Calculated properties

Sn_Ga-H complex near the a-HfO<sub>2</sub>/a-InGaZnO<sub>4</sub> interface, 2.4 Å deep in a-InGaZnO<sub>4</sub>, measured from interface 2
functional: r²SCAN
remark: one site in one model; not checked against measurements
binding energy (positive if bound) relative to interstitial H 5.8 Å into the amorphous InGaZnO<sub>4</sub>, Fermi level at the VBM of amorphous InGaZnO<sub>4</sub>: -0.41 eV
E<sub>bind</sub> (> 0 if bound) relative to interstitial H 5.8 Å into amorphous InGaZnO<sub>4</sub>, E<sub>F</sub> at mid-gap (a-InGaZnO<sub>4</sub>): -0.41 eV
binding energy of H relative to interstitial H at 5.8 Å into the amorphous InGaZnO<sub>4</sub>, positive for bound, E<sub>F</sub> at the a-InGaZnO<sub>4</sub> CBM: -0.41 eV